Computed values

| formula | system | functional | remark | transition level above valence band of amorphous In2O3 (+3/+2) [eV] | transition level above valence band of amorphous In2O3 (+2/+1) [eV] | transition level above valence band of amorphous In2O3 (+2/0) [eV] |
|---|---|---|---|---|---|---|
| an O vacancy with 2 N in place of 2 O beside it near the interface of amorphous HfO2 on amorphous In2O3 | 1.0 Å into the amorphous HfO2 from interface 1 | HISS | one site in one model; one charge is only metastable; involves a charge at which two N have bonded as N2 or its anion; the defect moves or rebonds away from this site; includes a wider rearrangement of the stack; the same calculation in HSE06 missed its lab check | 3.05 | 4.38 | 3.72 |